| formula | symmetry | functional | remark | result |
|---|---|---|---|---|
| calcium mercury fluoride Ca₂HgF₆ | R-3m, no. 166 | r2SCAN+rVV10 | - | formation energy -3.33 eV/atom |
| cesium oxide Cs₂O₂ | Immm, no. 71 | r2SCAN+rVV10 | - | bulk modulus B_0 29 GPa |
| Fe-Co-Rh compound FeCo₂Rh | Fm-3m, no. 225 | r2SCAN | - | maximum local magnetic moment 3.07 Bohr magnetons; magnetization 1.88 T; absolute DOS spin polarization at E_F 70 %; energy change from FM to the most stable non-FM ordering 275 meV per magnetic atom |
| half-Heusler HoNiBi | - | PBE | 4f levels left out | computed smallest direct gap 0.26 eV |
| iron cobalt beryllium silicide FeCoBeSi | P4/nmm, no. 129 | PBE | - | maximum local magnetic moment 0.28 Bohr magnetons; magnetization 0.08 T; absolute DOS spin polarization at E_F 38 %; energy change from FM to the most stable non-FM ordering 2 meV per magnetic atom |
| RbTcClF₄ | Ima2, no. 46 | r2SCAN | - | formation energy -2.42 eV/atom |
| Yb6Ni3Al7O24 | I-43d | r2SCAN+U | - | crystal density 6.90 g cm⁻³; decomposition energy ΔE_d (compound minus competing phases) 45 meV/atom |
| Lu2TeO6 | P212121 | r2SCAN | - | net magnetic moment μ 0.00 μB/atom |